Computed values

[LAK on r2SCAN geometries] a-InGaZnO₄ (cooling rate 3 K/ps), O atom (bonded to 2 In, 1 Ga and 1 Zn; to 2 In and 1 Ga without the defect; 2.10 Å from the defect) at an O vacancy holding two H (charge 0; as two H on metals; the missing O was bonded to 2 In and 1 Zn; nearest metals In at 2.0 Å, In at 2.1 Å, Zn at 2.2 Å, Ga at 2.9 Å and Zn at 3.3 Å) (remark: such values missed their lab check; a learned potential made the glass): ¹⁷O quadrupolar coupling constant C_Q = 1.86 MHz